Computed values

crystal & space group & system & functional & remark & result \\
\hline
Ti4GaN2 & Cmcm & Cd substituting for Ga, 1 in 6 & r²SCAN+SOC & doubtful: it includes the strain energy of another functional's geometry & substitution energy 1.80 eV \\
CoRu2 (11-20) & P-6m2 & d_slab = 7.9 Å & PBEsol & - & surface formation energy 3.45 J/m^2 \\
V2W & P-3m1 & (10-10) surface, 11.0 Å film & HSE06 & - & calculated energy gap 0.00 eV \\
Au2Mo & Cmcm & - & WC & - & electronic density of states near the Fermi level (within about 0.4 eV) 0.839 states/eV per atom \\
In2Te3Zr (0 1 0) & C2/m & d_slab = 12.8 Å & r²SCAN & - & average distance from each atom to its closest neighbor 2.947 Å; slab thickness between the outermost nuclei 11.74 Å; minimum atomic pair distance r_min 2.754 Å \\
Ca2O8V3 & C2/m & - & rMS-RPBEl & doubtful: it includes the strain energy of another functional's geometry & formation energy from the elements -2.54 eV per atom \\
Fe2Pt3 & Fdd2 & - & MEAM (force field) & - & G_Hill 97.56 GPa; Young's modulus E in the Hill approximation 256.9 GPa; Poisson's ratio from the Hill-averaged bulk and shear moduli 0.317; polycrystalline longitudinal sound velocity 4.649 km/s; transverse acoustic velocity vT in polycrystalline form 2.408 km/s; θD from the mean sound velocity 334.9 K \\
CsLi2Rb3Sb2 & Pm & - & HSE06 & - & strong-absorption onset (α = 10 μm⁻¹) 2.227 eV; reflectance (589 nm) 27.55 %; index of refraction n for 589 nm light 3.178; imaginary refractive index (589 nm) 0.300; index of refraction n for 193 nm light 1.082; imaginary refractive index (193 nm) 0.957 \\
Rb2TeN2 & C2/c & C substituting for N, 1 in 12 & r²SCAN & doubtful: the cell isn't fully relaxed & calculated widest DOS gap near the Fermi level EF 1.992 eV; calculated electronic gap between occupied and empty levels 0.000 eV \\
Nb8Pd & - & (001) surface slab, t_film ≈ 14 Å, surface ∥ parent {110}_cubic, outermost Nb → Zr & HSE06 & - & calculated energy gap 0.00 eV \\
Sc2HfCu & P4/mmm & - & PBEsol & - & elastic stiffness coefficient c13 67.19 GPa; elastic stiffness coefficient c33 118.2 GPa; elastic stiffness coefficient c44 58.55 GPa; Poisson's ratio from the Hill-averaged bulk and shear moduli 0.283; polycrystalline longitudinal sound velocity 4.512 km/s; transverse acoustic velocity vT in polycrystalline form 2.482 km/s \\
CoGeSc & - & (10-10) surface slab, film thickness ~11 Å, plane indexed on the ordered lattice, Y replacing the outermost Sc atoms & r²SCAN & - & calculated energy gap 0.00 eV \\
Rh2Ta3V3 (10-10) & R32 & d_slab = 8.0 Å & r²SCAN & - & electronic density of states near the Fermi level (within about 0.2 eV) 1.116 states/eV per atom \\
Ag2CdS3SeSn & Cm & cobalt on the silver site, 1/8 substitution & PBEsol & doubtful: the moment doesn't fit the electron count, so bands are partly filled on this k-mesh & net spin magnetization integrated over the cell 2.167 μB; largest single-site spin moment (m_max) 1.720 μB \\
HfMn2Ta & P4/mmm & zirconium on the hafnium site, 1/8 substitution & MS-B86bl & - & electronic density of states near the Fermi level (within about 0.4 eV) 0.794 states/eV per atom; degree of spin polarisation around EF -28.78 %; net spin magnetization integrated over the cell 2.926 μB; largest single-site spin moment (m_max) 0.308 μB \\
K2Ni3S4 (0 1 0) & Fddd & d_slab = 9.9 Å & EV93 & - & electron work function 3.72 eV \\
HfZr4TiN6 & Pm & C substituting for N (next to 2 Ti and 4 Zr), 1 in 12 & PBEsol+DMFT & - & largest persistent d-electron local moment in the paramagnet 0.094 μB; largest instantaneous d-shell magnetic moment 1.426 μB \\
Na2LaYSe4 & P2/m & neutral La interstitial, 32-atom cell & HSE06 & - & calculated widest DOS gap near the Fermi level EF 2.125 eV; calculated electronic gap between occupied and empty levels 0.000 eV \\
N6Nb3TaZr2 & Pm & carbon on the nitrogen site (next to 3 Nb and 3 Zr), 1/12 substitution & r²SCAN & - & unit-cell edge length a 3.038 Å; b 5.553 Å; unit-cell edge length c 8.057 Å; mean dopant–neighbour distance over the 6 closest atoms 2.242 Å; relative change in volume per atom 0.493 % \\
Cs2MgBr4 & I4/mmm & (100) surface, 5.4 Å film & PBEsol & - & ionisation energy 5.62 eV \\
Ga4NP2Sb (11-20) & P3m1 & d_slab = 5.7 Å & HSE06 & - & calculated minimum direct band gap 1.346 eV \\
Co2NiRb2S4 & Fmmm & neutral nickel antisite on the cobalt site, 36 atoms/cell & r²SCAN & - & average outward movement of the atoms coordinating the defect site -0.004 Å; maximum displacement of a host atom from its unrelaxed position 0.035 Å \\
Br2IInK & P1 & - & HSE06 & - & atomic volume 40.1 Å^3/atom \\
HfGa2-type Al2Ti & - & - & MN15-L & - & electronic density of states near the Fermi level (within about 0.4 eV) 0.384 states/eV per atom \\
Ni2Sc2Zn & - & (010) surface slab, film thickness ~8 Å, plane indexed on the ordered lattice, Co replacing the outermost Ni atoms & HSE06 & - & calculated energy gap 0.00 eV \\
Y3Ir2In4 & P-6 & neutral Y vacancy, 27-atom cell & GAM & - & electronic density of states near the Fermi level (within about 0.4 eV) 0.645 states/eV per atom \\
CaO6SrTi2 (1 0 0) & I-42m & d_slab = 8.1 Å & HSE06 & - & calculated minimum direct band gap 3.913 eV \\
In3NP2 & Imm2 & (010) surface, 11.9 Å film & r²SCAN & - & ionisation energy 5.43 eV \\
NiRu5 (10-10) & R32 & d_slab = 4.0 Å & BEEF-vdW & - & electronic density of states near the Fermi level (within about 0.2 eV) 1.535 states/eV per atom \\
AsPPtRb4 & C2/m & - & mTASK & - & electronic density of states near the Fermi level (within about 0.4 eV) 0.775 states/eV per atom \\
Co2IrRh (1 0 0) & I-4m2 & d_slab = 5.4 Å & r²SCAN & - & surface formation energy 2.47 J/m^2 \\
AuCl6Cs2Cu & I4/mmm & - & HSE06 & - & calculated energy gap 1.56 eV \\